DFT results

At the DFT-PBE level, a neutral Mo vacancy in V2TaMoC4 [C2/m] (32-atom cell, from the pure elements) (remark: doubtful: it includes the strain energy of another functional's geometry) shows an energy of formation of 2.50 eV.
According to WC, a neutral Ge-on-Si antisite (site 3 of 3) in SiGe [C2/m] (36-atom cell, Ge-rich) (remark: doubtful: it includes the strain energy of another functional's geometry) has an energy of formation of 0.07 eV.
According to DFT-PBEsol, neutral antisite silicon on the magnesium sublattice (Si<sub>Mg</sub>) (site 2 of 2) in rhombohedral SnMg<sub>2</sub>SiO<sub>6</sub> [R3] (40-atom supercell, elemental reference states) has an energy of formation of 4.71 eV.
At the r2SCAN+rVV10 level, neutral antisite molybdenum on the sulfur sublattice (Mo<sub>S</sub>) (site 4 of 4) in orthorhombic niobium tungsten molybdenum sulfide (Nb<sub>2</sub>WMoS<sub>8</sub>) [Pmm2] (24-atom supercell, elemental reference states) shows an energy of formation of 3.97 eV.